Computed values

compound, space group, system, theory, remark, result
phosphorus replacing a dangling-bond silicon atom back-bonded to three silicon atoms close to the Si(001)–HfO2 interface, -, "top interface HfO2/Si(001), no. 1, 0.6 Å on the Si side", HISS, one site in one model; shallow levels aren't counted, thermodynamically stable charge state across the entire band gap of Si 0.00 e
tetragonal PTO, No. 99, Ta_Pb, DD-RSH-CAM, this charge state isn't settled, "distance between Ta and its nearest neighbor O in the +3 charge state 2.03 angstrom; Δr(Ta) from the lattice site, q = +3 0.27 angstrom; distance between Ta and its nearest neighbor O in the +2 charge state 2.11 angstrom; Δr(Ta) from the lattice site, q = +2 0.25 angstrom"
clean amorphous InGaZnO4 surface, -, "In atom (in C6H15InN; bonded to 2 C and N, and to O of the surface) of reacted (3-dimethylaminopropyl)dimethylindium (split into C6H15InN (on O) and CH3 (on In)), surface coverage 0.86 nm⁻²", r2SCAN ΔSCF on r2SCAN+rVV10 geometries, "its lab check passed, but had no case like this; one small patch, and a learned potential made the glass; its calibration, in a metal, may not carry over; other products may be lower", "E_B(In 3d5/2) (adsorbate-free surface E_vac = 0, calibrated to one experimental line) 450.39 eV"
Mg2Ni3P, R-3m, -, r2SCAN, not checked against measurements, open Fermi surface sheets as a percentage of total Fermi surface area 91 %; closed electron pocket share of the Fermi surface area 9 %
SiHCl* → SiH* + Cl* on Mo(321), -, -, optB88-vdW//rev-vdW-DF2, not checked against measurements, "reaction energy E_rxn, non-interacting separate adsorbates -1.21 eV"
CO adlayer on the Al/Ir-terminated IrAl(110) surface, -, lateral cell area: 1.02 nm², RPBE//rev-vdW-DF2, not checked against measurements, average adsorption energy per adsorbate at a coverage of 1.0 nm⁻² (negative if bound) -1.85 eV; average adsorption energy per adsorbate at a coverage of 3.9 nm⁻² (negative if bound) -1.75 eV; average adsorption energy per adsorbate at a coverage of 5.9 nm⁻² (negative if bound) -1.66 eV; average adsorption energy per adsorbate at a coverage of 7.8 nm⁻² (negative if bound) -1.47 eV; average adsorption energy per adsorbate at a coverage of 9.8 nm⁻² (negative if bound) -1.11 eV; average adsorption energy per adsorbate at a coverage of 11.7 nm⁻² (negative if bound) -0.85 eV
gaseous tris(diethylamido)aluminium (Al(NEt2)3), -, "C atom (bonded to 2 H, N and C; one of 6 alike), isolated molecule", PBEsol ΔSCF on r2SCAN+rVV10 geometries, "its lab check passed, but lacked some of these elements", C 1s core-electron binding energy (CEBE) relative to vacuum after calibration to a single measured line 290.86 eV; C 1s core-level shift with respect to C bound to 4 H atoms in gaseous CH4 0.02 eV
cleavage of the Si–N bond of the silicon nitride cluster model Si(NH2)2(OH)-NHSiH3 by HF in aqueous solution, -, "with 3 extra explicit water molecules and 1 M etchant, via an associative route", ωB97M-V/SMD//B3LYP-D4, "this method missed its lab check; probably overstates the barrier, as another protonated group would leave first; ωB97M-V's Si-N barriers are far below those from measured etch rates", Gibbs free energy barrier at 25 °C (largest rise from the reactants or any preceding minimum) 52.3 kJ mol⁻¹; per-bond log10 TST rate (rate in s⁻¹) for 1 M etchant at T = 25 °C 3.6
C2 adsorbed on Co/Si-terminated CoSi(100) precovered with 15.4 Si per nm², -, 1.17 nm² cell, rev-vdW-DF2, this method missed its lab check on clean surfaces; the surface itself rearranges, E_form using CH4 gas and H2 gas as references 3.70 eV; change in E_ads with respect to the pristine surface (positive = less strongly bound) -0.23 eV
silicon, -, "(H_i + Pd_Si) complex, q = -1, point group C1, approximately Cs", HSE06 at r2SCAN's lattice, the structure may be metastable in r2SCAN; the ground state's spin is unsure, "bond length r(H–Pd) at the defect centre (64-site cell, one-point Brillouin-zone sampling) 1.607 angstrom"
defect complex of an oxygen vacancy and an added fluorine atom near the a-SiO2/a-InGaZnO4 heterointerface (model 2), -, 1.7 angstroms inside the SiO2 (amorphous) from interface 1, HSE06, one site in one model; a nearby site is lower; a lower state of another sort isn't counted; not checked against measurements, "dissociation energy for release of a free F atom, E_F = E_CBM of a-InGaZnO4 5.77 eV"
rs-AlN doped with 8.33 cation% Zn and 8.33 anion% O, -, "stress-free, Al44Zn4N44O4 SQS supercell, one configuration", r2SCAN+rVV10, -, effective coordination number around Al 6.0; mean interatomic distance from Al to its bonded neighbors 2.018 angstrom; effective coordination number around Zn 5.8; mean interatomic distance from Zn to its bonded neighbors 2.106 angstrom; effective coordination number around N 6.0; mean interatomic distance from N to its bonded neighbors 2.022 angstrom
"freestanding HfO2 membrane with (-111) faces and 5 cation layers, derived from the monoclinic P21/c polymorph", -, "Cl substituted for O at 2 Cl per O, 1 O replaced per 44 Å² on each face", r2SCAN+rVV10, not checked against measurements; the k-mesh can miss a band edge, ionisation energy I (mean of top and bottom faces) 7.56 eV; χ (mean of both faces) 3.41 eV; calculated band gap (counting any surface states) 4.14 eV
gaseous HfF2(NH3), -, name: amminedifluorohafnium, ωB97M-V//ωB97X-D3(BJ), not checked against measurements, VDE of the anionic complex of weakly interacting fragments 1.28 eV
bare Cu(111), -, "reaction [C4H9S]* + AlMe2(OiPr) → Me* + [C4H9S]AlMe(OiPr) (AlMe2(OiPr) = isopropoxodimethylaluminium) at a full inhibitor layer of butanethiol (bound by BuSH → C4H9S* + ½ H2; 6.1 per nm²), 1.48 nm² cell, gas at 10 Pa", transition-state theory on optB88-vdW//r2SCAN+rVV10, "not checked against measurements; from a constrained structure, not a true saddle; with estimated vibrations", decadic logarithm of the rate coefficient in s⁻¹ for reaction out of the adsorbed state at 250 °C -23.8
amorphous WO3 with 4.1 OH per nm² (a model of tungsten's native oxide), -, "bis(cyclopentadienyl)dimethylhafnium adsorbed, 1.46 nm² cell", r2SCAN+rVV10, one patch of a glass that a learned potential made, "closest C···H contact, C of the molecule to H of the surface 2.06 angstrom; net Bader charge on the adsorbed molecule 0.07 e"